Computed values

(101)-oriented SiO₂ in the alpha-cristobalite phase with 4.9 surface Cl atoms per nm², etch step (*O)SiCl3 + Cl2(g) → *OCl + SiCl4(g) (Cl2 breaking the last Si-O back bond; once the site has reacted with 2 HCl), in-plane cell area of 1.63 nm² | r²SCAN+rVV10 | ZPE(TS) − ZPE(adsorbed reactant) -0.02 eV | ΔZPE (separated reactants → TS) 0.00 eV | ΔZPE for reactant adsorption 0.01 eV | ZPE correction to the reaction energy (separated reactants → separated products) -0.01 eV